| crystal | symmetry | case | functional | remark | result |
|---|---|---|---|---|---|
| gas-phase unimolecular decomposition of the MoO<sub>2</sub>Cl<sub>2</sub>(OH<sub>2</sub>) cation to the MoO<sub>2</sub>Cl<sub>2</sub> cation and neutral H<sub>2</sub>O | - | - | ωB97M-V//ωB97X-D3(BJ) | not checked against measurements | dissociation energy D_0 1.60 eV |
| TiAl | P4/mmm | P trapped at a vacancy of Ti, P next to 7 Ti and 5 Al, one Al atom moved from its own site to a site of Ti, including the vacancy's formation, P taken from P2 gas, removed Ti referred to the pure element | r2SCAN+rVV10 on rescaled r2SCAN geometries | not checked against measurements; run without spin, though r2SCAN would give the crystal moments | heat of solution without zero-point correction -1.54 eV; solution energy E<sub>sol</sub> with r²SCAN ZPE -1.52 eV |
| NbC | Fm-3m | W migration by the vacancy mechanism, on Nb's site, paired with a vacancy of Nb, rich limits set by the pure elements or spontaneous vacancies, ignoring other compounds | r²SCAN | this method missed its lab check; diffusion in real samples may be far faster | activation energy of diffusion with equilibrium vacancies, Nb-rich 7.51 eV; activation energy of diffusion with equilibrium vacancies, C-rich 7.45 eV |
| a-InGaZnO<sub>4</sub> (cooling rate 3 K/ps) | - | O atom (bonded to 1 Ga and 2 Zn; 2.90 Å from the defect) at interstitial H (charge +1; as a hydroxyl; nearest metals Zn at 2.4 Å, In at 2.7 Å, Zn at 2.9 Å, Ga at 3.0 Å and Zn at 3.0 Å) | r²SCAN | such values missed their lab check; a learned potential made the glass; includes a lasting rearrangement of the glass | nuclear quadrupole coupling constant C_Q of ¹⁷O 3.48 MHz; quadrupolar asymmetry 0.26 |
| hydrogen-covered silicon (001)-2×1 surface with its in-plane lattice parameter changed by −3.0% | - | reaction Sn (second layer) + Si (top layer) → Sn (top layer) + Si (second layer) (direct exchange between the top two layers; the two bonded atoms swap places directly, with no adatom or vacancy to help), 2.22 nm² cell | rev-vdW-DF2//r2SCAN+rVV10 | not checked against measurements | reaction energy ΔE -0.09 eV |
| an O vacancy with added N near the interface of HfO2 on Si(001) | - | 0.3 Å into the amorphous HfO2 from interface 1, the upper (001) face of Si against HfO2 | HSE | one site in one model; includes a wider rearrangement of the stack; this method missed its lab check | E(+1/-1) − E<sub>V</sub>, with E<sub>V</sub> of Si 0.64 eV |
| reaction Ru(acac)(CO)2* → Ru(acac)(CO)* + CO* on Ru(10-15) | - | acac: acetylacetonate | optB88-vdW//rev-vdW-DF2 | the same calculation in rev-vdW-DF2 missed its lab check; the barrier may be too low, as DFT didn't follow the whole path | forward activation barrier from the adsorbed reactant 0.34 eV |
| MoC | P-6m2 | Co migration by the vacancy mechanism, on C's site, paired with a vacancy of C | r²SCAN | not checked against measurements; activation energies built on it missed their lab check | migration energy along [110] 2.62 eV; upper bound on the migration barrier within the (001) plane 2.66 eV; upper bound on the migration barrier for three-dimensional diffusion 3.93 eV; highest transition-state energy among the impurity hops, referenced to the ground-state impurity–vacancy complex 2.62 eV |